Compound  Case  Functional  Remark  Effective dielectric constant along the c axis over a ±1 MV/cm field range  Polarization change ΔP from 0 to 1 MV/cm along the stiffer of the ±c directions [μC/cm²]  Stored energy density at 1 MV/cm along c (stiffer field polarity) [J/cm³]  Induced polarization P_ind at E = 1 MV/cm (along c, softer polarity) [μC/cm²]  ESD at 1 MV/cm (along c, softer polarity) [J/cm³]
(La, Sc) co-substituted perovskite BaTiO3 (1 La on Ba sites and 1 Sc on Ti sites per 8 formula units)  one quasi-random cell, stress-free, space group R3m, pseudocubic axes a ≤ b ≤ c, single domain at 0 K and fixed strain  PBEsol  the same calculation in r2SCAN+rVV10 missed its lab check; the cell is polar, so this may be a frozen ferroelectric's response  65.2  4.56  2.19  6.81  3.80